First-principles data

Calculations on Ti4Ni4SiGe3 (space group Pm, no. 6) with PBE yield a mean distance from Ge to its 9 nearest neighbours of 2.538 Å and a mean distance from Si to its 9 nearest neighbours of 2.495 Å.